{"compound": "Ru + Bi system (two neutral atoms in free space)", "system": "lowest electronic state found", "method": "scalar-relativistic r²SCAN", "ε_HOMO(R = 0.4 Å) [eV]": -4.84, "ε_HOMO(R = 0.45 Å) [eV]": -4.55, "ε_HOMO(R = 0.5 Å) [eV]": -3.91, "ε_HOMO(R = 0.6 Å) [eV]": -4.15, "ε_HOMO(R = 0.7 Å) [eV]": -2.32, "ε_HOMO(R = 0.8 Å) [eV]": -3.04}
{"compound": "the first transition state in the aqueous cleavage of the In-Sb bond of In(OH)2(H2O)-SbH2 (a cluster model of InSb) by HCl", "system": "3 further explicit waters, etchant at 1 mol/L, its parts already together, a path on which the metal first binds the new group; at this point: In-Cl forms", "method": "ωB97M-V/SMD//B3LYP-D4", "Wiberg bond index (WBI) for the In-Sb bond to the departing group": 1.02, "IAO atomic charge at the In centre [e]": 1.14, "IAO charge q(Sb) of the leaving atom [e]": 0.17, "Wiberg bond order of the In–Cl bond being formed": 0.27}
{"compound": "C dangling bond with three Si neighbors and an added H atom near the polar 4H-SiC/SiO2 interface in model 2", "system": "1.0 Å into the 4H-SiC from interface 2, the C face, (000-1), of 4H-SiC against SiO2", "method": "HSE06", "remark": "one site in one model; a lower structure may be missing; this method missed its lab check", "ΔEr for passivation at EF = (Ec + Ev)/2 of 4H-SiC (atoms exchanged with H2 molecules, negative = exothermic) [eV]": -2.10}
{"compound": "monoclinic YAl3N4", "space_group": "No. 8", "system": "Y-site W (W_{Y}), an ordered alloy", "method": "r2SCAN", "minimum W–N interatomic distance in charge state +3 [Å]": 1.85, "displacement of W from the lattice site in charge state +3 [Å]": 0.03, "minimum W–N interatomic distance in charge state +2 [Å]": 1.89, "displacement of W from the lattice site in charge state +2 [Å]": 0.01, "minimum W–N interatomic distance in charge state +1 [Å]": 1.96, "displacement of W from the lattice site in charge state +1 [Å]": 0.13}